| Compound | Symmetry | Method | G-modulus [GPa] | Young modulus [GPa] |
|---|---|---|---|---|
| TiNb3N6 | P21/m | r²SCAN | 163 | 418 |
| Hf3GeSi5 | Cmcm | r²SCAN | 97 | 234 |
| tetragonal ordered Mg$_{0.6}$Zn$_{0.4}$O | I4/mmm | r²SCAN | 109 | 270 |
| cubic Co$_2$NbGa | Fm-3m | r²SCAN | 100 | 257 |
| monoclinic Sc$_3$Zr$_4$Ir$_4$Cu$_3$Sn$_3$Sb$_4$ | C2 | r²SCAN | 67 | 171 |
| orthorhombic CaPtSn | Pnma | r²SCAN | 31 | 84 |
| Mn11Pd21 | P4/mmm | r²SCAN | 60 | 158 |
| hexagonal CsBC$_7$ | P6$_3$/mmc | PBEsol | 58 | 146 |
| tetragonal BaSnSb$_2$ | I4/mcm | r2SCAN+rVV10 | 21 | 53 |
| tetragonal Ac$_3$GeTe$_2$I | I4$_1$22 | r2SCAN+rVV10 | 18 | 44 |
| Ni27Bi15S16 | P1 | r²SCAN | 22 | 59 |
| orthorhombic AsP | Pnnm | r2SCAN+rVV10 | 21 | 51 |
| rhombohedral RbHfAsSe | R3m | r²SCAN | 31 | 77 |
| rhombohedral KAg$_3$GaTa$_3$O$_{12}$ | R-3 | r²SCAN | 89 | 232 |
| hexagonal AcI$_3$ | P-6 | r2SCAN+rVV10 | 8 | 20 |
| monoclinic CsLa$_8$Zn$_4$Si$_3$AsO$_9$ | P2$_1$/m | r²SCAN | 44 | 111 |
| cubic MgFeRh$_2$ | Fm-3m | r²SCAN | 82 | 212 |
| hexagonal MgSc$_2$Se$_4$ | P6$_1$22 | r²SCAN | 33 | 85 |
| orthorhombic Tl$_2$HfO$_3$ | Pnma | r2SCAN+rVV10 | 15 | 38 |
| trigonal B$_4$AsP$_3$ | P3m1 | r2SCAN+rVV10 | 164 | 369 |
| orthorhombic TaVO$_4$ | Cmmm | r²SCAN | 102 | 265 |
| rhombohedral Ni$_2$ZnGe$_3$ | R3m | r²SCAN | 35 | 96 |
| rhombohedral Ti3KN4 | #166 | r²SCAN | 118 | 291 |
| orthorhombic ThTaN$_3$ | Pnma | r²SCAN | 141 | 358 |
| Ge3Te5 | P-3m1 | r²SCAN | 7 | 18 |
| Bi4Se5S | C2/m | r2SCAN+rVV10 | 20 | 51 |
| TlPb2BiTe4 | P4/mmm | r2SCAN+rVV10 | 23 | 59 |
| monoclinic LiH$_2$AsO$_4$ | C2 | r2SCAN+D4 | 17 | 43 |
| monoclinic Mg$_{10}$Sb$_2$Te$_7$ | C2 | r2SCAN+rVV10 | 14 | 37 |
| hexagonal KSr$_5$Mn$_6$O$_{18}$ | P6$_3$/mcm | r2SCAN+U | 76 | 192 |
| triclinic K$_{12}$Cd$_6$Te$_{11}$ | P1 | r²SCAN | 7 | 17 |
| Cs2Bi4O11 | C2/m | r²SCAN | 26 | 68 |